Simulation summary

Task: estimate the r²SCAN+SOC result for an ordered Sn0.5Ge0.5(10-11) slab (space group P63/mmc) (10.9 Å film, hydrogen-capped).
Answer: E_vac − E_CBM 3.8 eV

Q: What does HSE06+D3 give for a nanosheet of zirconium disulfide (ZrS2) (space group R-3m) (5 layers)?
A: The E_vac − E_CBM is 5.2 eV.

Task: estimate the HSE06 result for the (010) surface of AgSbS2 (space group Pnma) (9.6 Å film).
Answer: E_vac − E_CBM 3.9 eV

Task: estimate the r2SCAN result for a SnGeSeTe(11-20) slab (space group R3m) (4.2 Å film).
Answer: E_vac − E_CBM 3.8 eV

Task: estimate the MGGAC result for the (010) surface of Ga3NAsSb (space group Cm) (5.7 Å film).
Answer: E_vac − E_CBM 4.5 eV

Q: What does r²SCAN+D3(BJ)-ATM give for the (100) surface of Zr2TiO6 (space group P42/mnm) (7.1 Å film)?
A: The E_vac − E_CBM is 4.7 eV.

Q: What does r²SCAN+D3(BJ) give for a nanosheet of Cu2SnCl6 (space group R3) (4 layers) (remark: doubtful)?
A: The E_vac − E_CBM is 5.0 eV.

Task: estimate the HISS result for an In5NP3As(010) slab (space group Cm) (6.1 Å film).
Answer: E_vac − E_CBM 4.1 eV

Q: What does vdW-DF3-opt2 give for a SrScAgSeTe2(010) slab (space group Cmcm) (14.1 Å film)?
A: The E_vac − E_CBM is 2.9 eV.

Task: estimate the PBEsol result for a Hf2ZrSiC4(11-20) slab (space group P3m1) (8.7 Å film).
Answer: E_vac − E_CBM 2.7 eV

Task: estimate the HSE06+D3 result for a nanosheet of H2Cd2O3 (space group P-3m1) (2 layers).
Answer: E_vac − E_CBM 2.3 eV

Q: What does GAM give for the C_N⁰ defect (site 2 of 2) in a sheet of zinc tetracyanoborate (ZnB2C8N8) (19-atom cell) (remark: doubtful)?
A: The E_vac − E_CBM is 8.9 eV.

Task: estimate the r²SCAN+D3(BJ) result for a nanosheet of tin arsenide (SnAs) (space group R3m) (2 layers).
Answer: E_vac − E_CBM 4.3 eV

Q: What does TM give for a nanosheet of InGeS3?
A: The E_vac − E_CBM is 4.2 eV.

Q: What does HSE06 give for a TlPtAsO6(11-20) slab (space group P312) (7.6 Å film)?
A: The E_vac − E_CBM is 6.3 eV.

Q: What does r²SCAN+rVV10 give for a Sc2CrF8(110) slab (space group C2/m) (5.1 Å film)?
A: The E_vac − E_CBM is 4.0 eV.

Task: estimate the HSE06 result for a neutral Se vacancy (site 1 of 2) in a sheet of HBiSe2O6 (30-atom cell) (remark: doubtful).
Answer: E_vac − E_CBM 3.2 eV

Q: What does HISS give for a Mg2Cd3Se3Te2(11-20) slab (space group R3m) (4.4 Å film)?
A: The E_vac − E_CBM is 3.2 eV.

Task: estimate the r2SCAN result for an orthorhombic LuFeO3(100) slab (5.5 Å film).
Answer: E_vac − E_CBM 4.2 eV

Q: What does r2SCAN give for a SnGe2(110) slab (space group Imma) (6.0 Å film, hydrogen-capped)?
A: The E_vac − E_CBM is 3.0 eV.

Q: What does r2SCAN give for a (100)-oriented film of Fr2SnI4 (about 9 Å thick (on the ordered crystal's own axes))?
A: The E_vac − E_CBM is 3.3 eV.

Task: estimate the HSE06 result for a hexagonal cesium vanadium trichloride(11-20) slab (10.8 Å film) (remark: not the ground state).
Answer: E_vac − E_CBM 2.0 eV

Task: estimate the HSE06 result for a (010)-oriented surface of potassium nitrite (KNO2) (space group P21/c) (14.3 Å film).
Answer: E_vac − E_CBM 1.9 eV

Q: What does HLE16 give for a half-Heusler ScNiBi(110) slab (10.9 Å film)?
A: The E_vac − E_CBM is 4.1 eV.

Task: estimate the TASK result for a pyrite-type SiN2(001) slab (8.9 Å film).
Answer: E_vac − E_CBM 1.0 eV

Task: estimate the HISS result for a (010) film of TiSiO4 (about 9 Å thick (on the ordered crystal's own axes)).
Answer: E_vac − E_CBM 4.9 eV

Q: What does PBEsol give for the (100) surface of Sr3GeO (space group Pnma) (7.1 Å film)?
A: The E_vac − E_CBM is 2.0 eV.

Task: estimate the r2SCAN result for a SrLa2SnO6(001) slab (space group P21/c) (6.0 Å film).
Answer: E_vac − E_CBM 2.6 eV

Q: What does r2SCAN give for a Ca2GeS4(010) slab (space group Fddd) (12.1 Å film)?
A: The E_vac − E_CBM is 3.7 eV.

Task: estimate the HSE12s result for a Zr2N2O(010) slab (space group C2/m) (8.5 Å film).
Answer: E_vac − E_CBM 2.6 eV

Q: What does HISS give for an α-osmium tetraphosphide(010) slab (4.7 Å film)?
A: The E_vac − E_CBM is 4.9 eV.

Q: What does PBEsol give for a (001)-oriented surface of aluminum phosphide (AlP) (space group P42/mnm) (7.8 Å film)?
A: The E_vac − E_CBM is 3.8 eV.